First-principles data

HSE06 run on OsTlO3 (10-11) (space group R-3, No. 148), thickness t = 9.0 Å finished: VBM depth below vacuum = 4.25 eV
r²SCAN run on AgTaO3 (space group P4/mbm), (101) surface, 9.6 Å film finished: VBM depth below vacuum = 6.59 eV